We ran HSE on an O-vacancy defect near the Hf0.5Zr0.5O2(100) (orthorhombic)/Al2O3 (amorphous) interface (layer: amorphous Al2O3, distance from interface 1: 2.3 Å, bonded atoms: 3 Al) (remark: one site in one model; a lower structure may be missing; this method missed its lab check) and found that its position of the +2/0 level above the valence-band top of orthorhombic Hf0.5Zr0.5O2 is 4.08 eV, its (+2/0) transition level below the conduction band minimum of orthorhombic Hf0.5Zr0.5O2 is 1.48 eV, its ε(+2/0) − E_VBM, a-Al2O3 is 3.67 eV and its E_C − E_t (+2/0, a-Al2O3) is 1.77 eV.